{"compound": "V_O + N near the interface of o-Hf₀.₅Zr₀.₅O₂(100) on amorphous SiO₂", "system": "offset 0.3 Å from interface no. 1 toward the interior of the orthorhombic Hf₀.₅Zr₀.₅O₂", "method": "HSE", "remark": "one site in one model; the passivant doesn't stay bonded at the defect; includes a wider rearrangement of the stack; its depth differs with its charge; not checked against measurements", "binding energy (positive if bound) relative to a free N atom (Fermi level at the VBM of orthorhombic Hf0.5Zr0.5O2) [eV]": 7.63}
{"compound": "missing O atom with N added, near the boundary of amorphous HfO₂ on amorphous SiO₂", "system": "2.0 angstroms inside the HfO₂ (amorphous) from interface 1", "method": "HISS", "remark": "one site in one model; the defect moves or rebonds away from this site; a lower structure may be missing; the passivant doesn't stay bonded at the defect; an unsure charge correction; not checked against measurements", "binding energy of N relative to a free N atom (positive if bound), Fermi level at the VBM of amorphous HfO₂ [eV]": 5.79}